{"compound": "β-Si3N4", "space_group": "P63/m", "system": "B on Si's site, neutral, 1 unpaired electron", "method": "DFT (PBEsol)", "distance from B to N (the 3 nearest N) [Å]": 1.60, "distance from B to N (the 4th nearest N) [Å]": 1.65}